Calculated properties

With scalar-relativistic PBE0, we obtain for an isolated system of one neutral neon atom and one neutral lanthanum atom (lowest electronic state found, relative to the separated-atom limit) (remark: not checked against measurements) an interaction potential at an internuclear distance of 3 Å of 0.088 eV.
With r2SCAN + spin-orbit coupling, we obtain for Lu2CoGa8 (No. 123) (r²SCAN geometry) a ρ₀λ product along a (constant mean free path approximation) of 11.3 ×10⁻¹⁶ Ω m², a ρ₀λ product along c (constant mean free path approximation) of 28.3 ×10⁻¹⁶ Ω m² and a product of bulk resistivity and electron mean free path ρ0λ (constant λ, conductivity averaged over directions) of 14.1 ×10⁻¹⁶ Ω m².
With BEEF-vdW on rescaled rev-vdW-DF2 geometries, we obtain for substitutional Sb at the Ru site 2.2 Å below the Ru/Si-terminated (110) surface of CsCl-type RuSi (remark: the same calculation in rev-vdW-DF2 missed its lab check on pure metals; metastable, as a structure with a displaced host atom lies over 1 eV lower) a formation energy of substitutional Sb at the Ru site relative to SbH3(g) − 3/2 H2(g) and Ru(s) of 3.13 eV and a ΔE_seg (this site minus the equivalent site at 4.2 Å depth) of -1.06 eV.
Calculations on P migration by the interstitial mechanism in zinc-blende SiGe (F-43m) (an ordered alloy, path: the lowest for long-range travel, charge +1) with HSE06 (remark: a rival form or path lies close; not checked against measurements) yield a ΔVm (> 0 if the migration barrier rises under compression) of -3.3 Å3, a strain derivative of the migration barrier for biaxial strain in the (001) plane (tensile positive), minimum over orientations of -19 meV/%, a dE_m/dε for in-plane biaxial strain, (001) plane (ε > 0 in tension, max. over orientations) of 80 meV/%, a minimum strain derivative of the migration barrier over orientations, uniaxial stress along [110] (tensile strain positive) of -70 meV/% and a largest (most positive) strain coefficient of the migration energy among orientations, under uniaxial tension along [110] of 96 meV/%.
With HSE06 ΔSCF on r2SCAN geometries, we obtain for a random atom in amorphous InGaZnO4 of low density (4.75 g/cm³) (defect-free) (remark: not checked against measurements; a learned potential made the glass) an average Zn 2p binding energy shift of the 4 Zn atoms coordinated by 3 O, with respect to the Zn average in the defect-free film of 0.56 eV and an average Zn 2p binding energy shift of the 12 Zn atoms coordinated by 4 O, with respect to the Zn average in the defect-free film of -0.19 eV.
With TASK, we obtain for O vacancy near the amorphous Al2O3/amorphous InGa3Zn2O8 interface (within a-Al2O3, 3.0 Å beyond interface 1, first shell of 3 Al) (remark: one site in one model; shallow levels aren't counted; a nearby site is lower; a lower state of another sort isn't counted; a lower structure may be missing) an equilibrium charge state for EF = E_VBM of a-InGa3Zn2O8 of 2 e and a q(EF = E_CBM), a-InGa3Zn2O8 of 0.00 e.
With a mean-field microkinetic model on RPBE//rev-vdW-DF2 (worse than guessing on published processes), we obtain for thermal ALD of Mo on Mo(110) using MoI4 and H2O (doses: 10 Pa for 2 s then 100 Pa for 10 s, with 5 s purges) (remark: this model missed its lab check; saturation is unsure, as dense layers rebuild the surface; unlimited, CVD-like growth from an endless supply of gas) a net number of Mo atoms deposited per unit area per cycle at 200 °C of 0.67 atoms/nm², a net number of Mo atoms deposited per unit area per cycle at 300 °C of 67 atoms/nm² and a net number of Mo atoms deposited per unit area per cycle at 400 °C of 1600 atoms/nm².
With CCSD(T)//ωB97X-D3(BJ), we obtain for the gas-phase dissociative ionization e⁻ + HfCpBr → HfBr⁺ + Cp + 2 e⁻ (remark: not checked against measurements; a ground state's spin is unsure) a 0 K thermochemical threshold energy of 11.65 eV.